DFT results

Within PBEsol, Pt3TeSe3S2 (space group Cm, no. 8) (biaxially strained by -1.5% in the (010) plane) is found to have an a of 11.79 Å, a lattice parameter b of 3.763 Å, a lattice constant c of 8.139 Å, a ρ of 9.377 g cm⁻³, a mean nearest-neighbor separation of 2.454 Å and a distance from platinum to the closest atom in its first coordination shell of 2.383 Å. Within HSE06, Cu3VSe2Te2 (space group Cmm2) (P1 order) is found to have an a of 8.227 Å, a lattice parameter b of 8.227 Å, a lattice constant c of 5.822 Å, a ρ of 5.523 g cm⁻³ and a mean nearest-neighbor separation of 2.409 Å.